DFT results

compound & system & method & Sr–N(amine) bond length [Å] & shortest Sr–OH2 bond length [Å] & max. strontium–water bond length r(Sr–O$_w$) [Å] \\
\hline
[Sr(NH$_2$OH)(H$_2$O)$_7$]²⁺(aq) & dodecahedral, singlet, ligand bound by 1 amine N, protonated at O on N; ligand, in any protonation state: hydroxylamine & B3LYP-D4/C-PCM with no outer waters & 2.768 & 2.598 & 2.676 \\